Calculated properties

* single Ti adatom on Cu(110) with both in-plane lattice constants reduced by 1.5%: r²SCAN+rVV10 distance to the closest Cu atom at the energetically most favorable site 2.51 Å, z_ad − z_top(clean) at the lowest-energy site 1.30 Å, net Bader charge at the lowest-energy adsorption site 1.05 e, size of the adatom's Hirshfeld spin moment at its lowest-energy binding site 1.62 μ_B
* a-In-Ga-O (cation ratio In:Ga = 1:2), Ga atom (bonded to 4 O; 3.18 Å from the defect) at interstitial H (charge +1; as a hydroxyl; nearest metals Ga at 2.5 Å, In at 2.9 Å, In at 2.9 Å, Ga at 3.0 Å and Ga at 3.2 Å): DFT (r2SCAN) (remark: such values missed their lab check; a learned potential made the glass; the structure isn't a minimum in HSE06; the sign means little, as η is near 1) nuclear quadrupole coupling constant C_Q of ⁷¹Ga 17.4 MHz, EFG asymmetry parameter η 0.91
* metathesis reaction GeCl4 + BBr3 → GeBrCl3 + BBr2Cl in the gas phase: PW6B95-D3(BJ)//ωB97X-D3(BJ) (remark: not checked against measurements) activation enthalpy at 298 K relative to the separated reactants on the singlet surface 97.6 kJ/mol
* 2H-WSe2, complex of a W vacancy and O at the Se position, 2H polytype, lattice fixed to experiment, defect charge -1, point group Cs: RPBE (remark: the ground state's spin is unsure) ⟨d(O–W)⟩ over 2 W neighbors of the defect O 1.970 Å
* zinc blende GaP, complex of a Ga vacancy and Te at the P position, charge +1, spin 3/2, about C3v symmetry, nucleus: Ga with 4 P at 2.35 to 2.36 Å, 2.35 Å from the atom with the most spin, mean of 6 alike: r²SCAN on HSE06 geometries (remark: the ground state is unsure) Voronoi spin population of the atom 0.005 electrons
* amorphous phase of In-Ga-Zn-O with 1:2:1 cation stoichiometry, pristine: r²SCAN with semicore states (remark: such values missed their lab check, which had only other elements; a learned potential made the glass) average magnitude of the ¹¹⁵In quadrupole coupling constant C_Q (mean of 8 melt-quenched structures) 230 MHz, lower end of the range of mean ¹¹⁵In C_Q magnitudes across 8 quenched samples 210 MHz, average absolute indium-115 quadrupole coupling constant C_Q (largest of 8 quenched samples) 261 MHz, 1σ spread in mean magnitude of C_Q for ¹¹⁵In between 8 independently quenched samples 18 MHz
* the gas-phase dissociative electron attachment e⁻ + ZrCl4(AsH3) → ZrCl4⁻ + AsH3: CCSD(T)//ωB97X-D3(BJ) (remark: not checked against measurements) 0 K thermochemical threshold energy -1.30 eV
* trigonal Ni2Al3 [P-3m1], Ta at the Al position, most favorable crystallographically distinct site, rich conditions limited only by the pure elements or spontaneous vacancies, no other intermetallics or compounds included: DFT (r2SCAN) (remark: not checked against measurements) heat of solution of bulk tantalum at the Ni-rich limit 0.52 eV, heat of solution of bulk tantalum at the Al-rich limit 1.58 eV